Simulation summary

Ti-Pd compound Ti2Pd3 (space group Cmcm, orthorhombic), (001)-oriented surface, 9.1 Å thin film by GGA-PBEsol → density of states within about 0.2 eV of the Fermi level 0.901 states/eV per atom
Ag-Au-Sn compound AgAuSn (space group I4mm, tetragonal), (100)-oriented surface, 3.7 Å thin film by GGA-PBEsol (remark: doubtful) → density of states within about 0.2 eV of the Fermi level 0.604 states/eV per atom
Si2CGe (space group Cm, monoclinic) by GGA-PBEsol → density of states within about 0.2 eV of the Fermi level 0.142 states/eV per atom
Na-Li-Ga compound NaLiGa8 (space group C2/m, monoclinic), (010)-oriented surface, 8.4 Å thin film by r²SCAN+D3(BJ)-ATM (remark: doubtful) → density of states within about 0.2 eV of the Fermi level 0.243 states/eV per atom
Ni-Al compound NiAl2 (space group Immm, orthorhombic) by r²SCAN → density of states within about 0.2 eV of the Fermi level 0.258 states/eV per atom, mean Fermi velocity 7.849 10⁵ m/s
Heusler LiPd2Ga, (110)-oriented surface, 6.3 Å thin film by LDA (remark: doubtful) → density of states within about 0.2 eV of the Fermi level 0.267 states/eV per atom
Fe-Pt-Ga compound FePtGa2 (space group P4/mmm, tetragonal), (110)-oriented surface, 8.4 Å thin film by GGA-PBEsol (remark: doubtful) → density of states within about 0.2 eV of the Fermi level 0.837 states/eV per atom
iron nickel boride FeNiB2 (space group Pmn21, orthorhombic) by GGA-PBE (remark: doubtful) → density of states within about 0.2 eV of the Fermi level 0.273 states/eV per atom
hafnium silicon telluride (HfSiTe) (space group P4/nmm, tetragonal) by GGA-PBE → density of states within about 0.2 eV of the Fermi level 0.242 states/eV per atom
pyrite-type ruthenium(IV) oxide, (110)-oriented surface, 5.1 Å thin film by AM05 → density of states within about 0.2 eV of the Fermi level 0.612 states/eV per atom
gamma''-Ni3Nb (space group I4/mmm, tetragonal), (100)-oriented surface, 7.3 Å thin film by GGA-PBEsol → density of states within about 0.2 eV of the Fermi level 1.055 states/eV per atom
Fe3Co2Pt (space group P2/m), (100) surface, 6.3 Å film by GGA-PBEsol → density of states within about 0.2 eV of the Fermi level 0.715 states/eV per atom, spin polarisation near the Fermi level -60.27 %, largest spin moment on one atom 2.893 μB
Pd-Ni compound PdNi, (110)-cut slab, thickness ≈ 9 Å, indexed as {100} in the underlying cubic cell, Ru substituted for the outermost Pd by r²SCAN → density of states within about 0.2 eV of the Fermi level 0.978 states/eV per atom, spin polarisation near the Fermi level -54.80 %, largest spin moment on one atom 2.016 μB
PtNiGe2, (010) film, about 11 Å thick (on the ordered crystal's own axes), with Al for the outermost Ge by r²SCAN+SOC (remark: doubtful) → density of states within about 0.2 eV of the Fermi level 0.410 states/eV per atom
strontium calcium nickel arsenide SrCaNi4As4 (space group C2/m, monoclinic), (010)-oriented surface, 4.1 Å thin film by WC → density of states within about 0.2 eV of the Fermi level 0.560 states/eV per atom
PtPdGeSi (space group Pmn21, orthorhombic), (100)-oriented surface, 5.3 Å thin film by GGA-PBEsol → density of states within about 0.2 eV of the Fermi level 0.454 states/eV per atom